amorphous InGaZnO4, O atom (bonded to 2 In, 1 Ga and 1 Zn; 3.70 Å from the defect) at interstitial H (charge -1; as H on metal; nearest metals Zn at 1.7 Å, Zn at 1.8 Å, In at 2.2 Å, Zn at 2.5 Å and In at 3.2 Å); DFT-r2SCAN (remark: such values missed their lab check; a learned potential made the glass; usually not the lowest form at this charge); NQCC C_Q for ¹⁷O -2.74 MHz; electric field gradient asymmetry parameter 0.81